Computed values

Crystal & System & Theory & Remark & Result \\
\hline
monoclinic zirconium oxide & Ga$_\text{Zr}$, charge +2, spin 3/2, about C1 symmetry, nucleus: Ga with 5 O at 1.87 to 2.17 Å, part of the defect, 2.17 Å from the atom with the most spin & r²SCAN on HSE06 geometries & a lower, rearranged state exists; the isotropic part lacks core polarization; in a test radical the isotropic part was over 25% off the all-electron value & isotropic ⁶⁹Ga hyperfine coupling a -35.0 MHz; axial ⁶⁹Ga hyperfine coupling b (A∥ = a + 2b) 0.44 MHz \\
otherwise H-covered 2×1 surface of diamond(001) & reaction F* + H* → HF(g) (recombinative desorption) at the two atoms of one dimer (C-F and C-H), surface cell area 1.01 nm² & transition-state theory on HSE06-D3(BJ)//r²SCAN+rVV10 & r2SCAN+rVV10 missed its lab check on barriers & log10 of the rate constant of crossing the barrier in s⁻¹ (700 °C) -2.8; log10 of the rate constant of crossing the barrier in s⁻¹ (900 °C) 0.3; log10 of the rate constant of crossing the barrier in s⁻¹ (1100 °C) 2.5 \\
cubic Dy$_2$O$_3$ & Cu-for-Dy substitution, substitutional site 8a, coordination number 6 with O ligands, mean bond length at the site 2.28 Å & hybrid DFT (HSE06) & this method missed its lab check on levels & emission width at 300 K (hole capture at charge -2) 0.78 eV \\
Pt adatom on Au(100) & - & r²SCAN+rVV10 & - & distance to the nearest Au atom (at its lowest site) 2.63 Å; height above the clean surface's outermost atom (at its lowest site) 1.40 Å; Bader charge (at its lowest site) -0.16 e; magnitude of its Hirshfeld spin moment (at its lowest site) 0.00 μB \\
amorphous SiO2 with 4.1 OH per nm² & reaction O-H* + O-Cu(hfac)* → (O)2Cu* + Hhfac (later ligand exchange; following O-H* + Cu(hfac)2 → O-Cu(hfac)* + Hhfac; the grafted Cu is bonded to one O and one OH of the surface), 1.45 nm² cell & r²SCAN+rVV10 & one patch of a glass that a learned potential made & Bader charge of the reacting H atom at the transition state 0.65 e; Bader charge of the reacting Cu atom at the transition state 1.28 e \\
sapphire (aluminium oxide) & La$_\text{Al}$–C$_\text{Al}$ center, charge +2, spin 1/2, about C1 symmetry, nucleus: O with 2 Al at 1.83 to 1.85 Å, 1 O at 2.08 Å and 1 La at 2.14 Å, with the most spin & PBEsol on HSE06 geometries & - & isotropic ¹⁷O hyperfine coupling a -63.7 MHz; axial ¹⁷O hyperfine coupling b (A∥ = a + 2b) -68.6 MHz; quadrupole coupling eQVzz/h of ¹⁷O -6.73 MHz; net spin on the atom (in its Voronoi cell) 0.418 electrons \\
magnesia & Sc$_\text{Mg}$–B$_\text{Mg}$ center, charge -1, spin 1/2, about Cs symmetry, nucleus: O with 5 Mg at 2.05 to 2.21 Å and 1 Sc at 2.13 Å, 2.96 Å from the atom with the most spin & r²SCAN on HSE06 geometries & in a test radical the isotropic part was over 25% off the all-electron value & isotropic ¹⁷O hyperfine coupling a -18.2 MHz; axial ¹⁷O hyperfine coupling b (A∥ = a + 2b) -4.45 MHz \\
amorphous GaZnO_x (Ga/Zn = 2/1) & Ga atom (bonded to 4 O; 3.50 Å from the defect) at an O vacancy (charge 0; the missing O was bonded to 3 Ga; nearest metals Ga at 1.4 Å, Ga at 1.9 Å, Ga at 2.7 Å, Zn at 3.2 Å and Ga at 3.5 Å) & HSE06 on r²SCAN geometries & such values missed their lab check; a learned potential made the glass & quadrupole coupling C_Q of ⁷¹Ga 9.9 MHz \\